Calculated properties

- bare TiN(100) slab, MoF6 adsorbed on a full inhibitor layer of acetic acid (bound by AcOH → C2H3O2* + ½ H2; 5.6 per nm²), simulation cell cross-section 1.78 nm²: r2SCAN+rVV10 (remark: the adsorbed precursor is ionized, so this holds only at about one per cell) smallest separation between an F atom of the molecule and an H atom of an inhibitor 2.29 Å, z(Mo, precursor) − z(top heavy atom, undisturbed layer) 2.4 Å, Q_Bader(adsorbate) -0.88 e
- clean (110) surface of molybdenum, MoOF4 adsorbed on a full inhibitor layer of acetylacetone (enol) (bound by Hacac → C5H7O2* + ½ H2; 3.3 per nm²), simulation cell cross-section 1.54 nm²: r2SCAN+rVV10 (remark: the adsorbed precursor is ionized, so this holds only at about one per cell) smallest separation between an F atom of the molecule and an H atom of an inhibitor 2.22 Å, z(Mo, precursor) − z(top heavy atom, undisturbed layer) 2.5 Å, Q_Bader(adsorbate) -0.75 e
- a-SiO2 with an OH site density of 4.1 sites/nm², MoF6 adsorbed on a full inhibitor layer of trimethoxy(propyl)silane (bound by Si(nPr)(OMe)3 + H* → SiC5H13O2* + CH4O; 2.8 per nm²), less one molecule per cell,, simulation cell cross-section 1.45 nm²: r2SCAN+rVV10 (remark: one patch of a glass that a learned potential made; the slab has a lower form) smallest separation between an F atom of the molecule and an H atom of an inhibitor 2.43 Å, z(Mo, precursor) − z(top heavy atom, undisturbed layer) -1.4 Å, Q_Bader(adsorbate) -0.06 e
- clean (110) surface of tungsten, MoF6 adsorbed on a full inhibitor layer of 3-hexyne (bound by hexyne → C6H9* + ½ H2; 3.4 per nm²), simulation cell cross-section 1.48 nm²: r2SCAN+rVV10 (remark: the adsorbed precursor is ionized, so this holds only at about one per cell) smallest separation between an F atom of the molecule and an H atom of an inhibitor 2.32 Å, z(Mo, precursor) − z(top heavy atom, undisturbed layer) 2.3 Å, Q_Bader(adsorbate) -0.71 e